DFT results

* unpassivated AlN(10-10) surface, etch step HCl(g) → Cl (on 1 Al) + H (on 1 N) (HCl splitting its H-Cl bond, starting over Al and N), 0.93 nm² cell: HSE06-D3(BJ)//r2SCAN+rVV10 (remark: not checked against measurements) energy of reaction (infinitely separated reactants to product) -3.33 eV, energy of the same dissociation (from the separated reactants to its lowest product found, which may be bonded otherwise than in the equation) -3.56 eV
* Ta on B's site in free-standing monolayer h-BN: r2SCAN+rVV10 (remark: depends on the cell's size; a lower bound, as the guest's own compounds aren't counted; not checked against measurements) neutral dopant formation energy in B-rich conditions with bcc Ta as the dopant reference 6.47 eV, neutral dopant formation energy in N-rich conditions with bcc Ta as the dopant reference 3.78 eV
* dissociative electron capture by gaseous SeO2(OH) to give SeO(OH)⁻ and atomic oxygen: B2GP-PLYP-D3(BJ)//ωB97X-D3(BJ) (remark: not checked against measurements) 0 K thermochemical limit for the reaction 1.03 eV
* the reaction RuO(OH)* → RuO2* + H* on Ru(10-15): harmonic transition-state theory on rev-vdW-DF2 (remark: this method missed its lab check on barriers) log10 of the rate constant of the forward reaction in s⁻¹ at 200 °C 6.7, log10 of the rate constant of the forward reaction in s⁻¹ at 300 °C 7.8, log10 of the rate constant of the forward reaction in s⁻¹ at 400 °C 8.6, log10 of the reverse rate constant in s⁻¹ at 300 °C, per site at unit coverages 4.4
* wurtzite-structure GaN containing 4.17 at.% magnesium and 4.17 at.% hafnium relative to total cations, stress-free, one quasi-random Ga44Mg2Hf2N48 cell, single domain: r²SCAN (remark: not checked against measurements) elastic constant C11 340 GPa, elastic constant C12 132 GPa, elastic constant C13 100 GPa, elastic constant C33 361 GPa, elastic constant C44 92 GPa
* gas-phase dissociation InMe(NH3) → InMe + NH3: r2SCAN-D4//ωB97X-D3(BJ) (remark: not checked against measurements) bond cleavage energy at 0 K 0.37 eV
* IGZO [R3m, no. 160], antimony on the zinc site, ordered model, charge +3, no free-carrier scattering, averaged over directions: HSE06 (partly with r2SCAN force constants) + T-matrix and Boltzmann transport (remark: the same calculation in r2SCAN missed its lab check on dopants that give free carriers; the defect's scattering is probably a little low; the real, disordered material conducts heat much less well) lattice heat conductivity for 1 × 10¹⁷ defects per cubic centimetre at 300 K 25.4 W/m·K, κ_ph (T = 300 K, n_def = 1 × 10¹⁸ cm⁻³) 25.2 W/m·K, 300 K lattice thermal conductivity at a defect density of 1E19 cm-3 24.0 W/m·K, lattice thermal conductivity at 300 K for a defect concentration of 1 × 10²⁰ cm⁻³ 18.4 W/m·K, κ_ph (T = 300 K, n_def = 1 × 10²¹ cm⁻³) 9.74 W/m·K
* amorphous SiO2 containing one OH for every six silicon atoms (simulated as Si36O75H6), one H2O molecule, at one cell's bottleneck, in a ring of 7 Si and 7 O atoms, centred 2.04 Å from the nearest atom of the undisturbed glass, closest contact H to O 1.97 Å, at the transition state: r2SCAN+rVV10 (remark: the glass is a bond-switching model) QTAIM charge of the molecule 0.00 e, greatest distance between bonded atoms of the molecule 0.968 Å, maximum atomic displacement of the glass 0.55 Å, E_strain (glass) 0.39 eV
* [Zn(H2O)6]²⁺ + H3SiO4⁻ = [Zn(H3SiO4)(H2O)5]⁺ + H2O (aqueous), ligand, in any protonation state: silicate: ωB97M-V/SMD//B3LYP-D4 with 12 explicit outer waters plus a DLPNO-CCSD(T) correction found without them (remark: the same calculation in ωB97M-V/SMD missed its lab check; the method's mean absolute error on like measurements is 2.3 log units) log K for binding at 25 °C 3.5
* gaseous InHF2, name: difluorohydridoindium: binary-encounter-Bethe (BEB) theory on Hartree-Fock orbitals with an ωB97M-V threshold (remark: not checked against measurements) total EI cross section (200 eV) 5.40 Å², total EI cross section (500 eV) 3.63 Å², total EI cross section (1000 eV) 2.34 Å²
* hydroxylated α-cristobalite SiO2(101) (single silanols, 4.9 OH/nm²), band of the O-H stretch of OH bonded to Si (one mode per cell) at the reacting site after the step O-H* + MoOCl4 → O-MoOCl3* + HCl, 1.6 nm² cell: r2SCAN+rVV10 (remark: such values missed their lab check in r2SCAN+rVV10; the product may have lower forms) harmonic vibrational wavenumber ν̃ 3810 1/cm, Morse estimate of the anharmonic vibrational wave number 3624 1/cm, vibrational wavenumber in the harmonic approximation with hydrogen exchanged for deuterium 2775 1/cm
* symmetric Σ13(431) grain boundary in FCC Ag with tilt axis [-111]: r2SCAN + Landauer transport (remark: this method missed its lab check) area-specific resistance 0.135 fΩ m², average reflection probability R 10.8 %, Landauer G/A 0.7982 ×10¹⁵ S/m²
* Ti in place of one Ni atom 4.2 Å below the Al/Ni-terminated NiAl(110) surface: rev-vdW-DF2 (remark: this method missed its lab check on pure metals) Ti-for-Ni substitutional energy E_subst (reference states: pure solid Ti, pure ferromagnetic solid Ni) 1.62 eV
* Ni(PF3)4 adsorbed on the hydroxylated (0001) surface of α-Al2O3, with 15.3 bridging OH groups per nm², coverage 0.73 per nm², intact: rev-vdW-DF2//r2SCAN+rVV10 (remark: not checked against measurements) adsorption energy (negative if bound) -0.58 eV
* wurtzite BeO [P63mc], Zn on Be's site: DD-RSH-CAM (remark: the host's gap may be too wide) (0/2−) defect level above the top of the valence band 10.14 eV, (0/2−) defect level below the bottom of the conduction band 1.54 eV
* (100) facet of HfF4, reaction Hf(acac)* + F* + Hacac(g) → Hf(acac)2* + HF(g) at a top Hf atom (originally bonded to 6 F), 1.52 nm² cell: rev-vdW-DF2//r2SCAN+rVV10 (remark: not checked against measurements; a state may be metastable) reaction energy of the ligand's uptake 0.07 eV